{"formula": "rubidium niobate (RbNbO3)", "sg": "P4mm, #99", "xc": "a learned potential, harmonic, on a structure that the potential relaxed and DFT didn't", "MLIP-predicted lowest ω_opt(Γ) (< 0 if imaginary) [1/cm]": -186, "highest zone-centre mode wavenumber from an ML force field neglecting LO/TO splitting [1/cm]": 676, "lowest vibrational wavenumber among modes that double the unit cell (machine-learned force field, negative when imaginary) [1/cm]": -175, "MLIP minimum phonon frequency ω_min (negative if imaginary, otherwise 0) [1/cm]": -186, "maximum phonon frequency (machine-learning potential) [1/cm]": 885}
{"formula": "Sr2CeO4", "sg": "Pbam", "case": "(111) surface", "xc": "r2SCAN", "surface energy γ [J m⁻²]": 0.90}
{"formula": "SrBe4ZrO7", "sg": "P63mc, #186", "xc": "r2SCAN", "total magnetic moment per atom [Bohr magnetons per atom]": 0.00}
{"formula": "wurtzite InN", "sg": "P63mc", "case": "temperature: 300, mass of: N, mass: 1.0", "xc": "Boltzmann equation in PET-MAD, on a structure that the potential relaxed and DFT didn't, with N's mass set to 1", "remark": "without scattering by electrons", "average κ_L at 300 K (MLIP, BTE, one element's mass modified) [W/mK]": 131.27, "largest principal value of the MLIP-BTE lattice thermal conductivity tensor at 300 K after mass substitution on one element [W/mK]": 149.67, "lattice thermal conductivity along the least conductive direction at 300 K (BTE, machine-learned potential, atomic mass of one element changed) [W/mK]": 122.06, "ratio of maximum to minimum directional lattice thermal conductivity at 300 K from the Boltzmann transport equation with a machine learning potential and a modified atomic mass for one element": 1.23, "isotopically pure κ_lat at 300 K (orientational average, phonon BTE, machine-learned force field, mass substitution on one element) [W/mK]": 133.05, "a-axis phonon thermal conductivity κ_ph at T = 300 K (Boltzmann transport, machine-learned force field, one element's mass artificially changed) [W/mK]": 122.06}
{"formula": "AuS3O9F3", "sg": "P21/c, #14", "xc": "HSE06+D3", "total magnetic moment per atom [Bohr magnetons per atom]": 0.00}
{"formula": "LiTiAl6", "sg": "Fm-3m, #225", "case": "spin-orbit: if heavy", "xc": "r2SCAN", "ω_log [meV]": 25.3, "product λ⟨ω²⟩ of EPC constant and mean square phonon frequency in r2SCAN, with any SOC correction [meV²]": 240}
{"formula": "LiAlTi2O6", "sg": "R3, #146", "xc": "HSE06", "computed lowest direct bandgap [eV]": 5.14}
{"formula": "NaCaB4C4", "sg": "I422, #97", "xc": "r2SCAN", "modulus of rigidity (G) [GPa]": 71, "Young's modulus (Y) [GPa]": 178}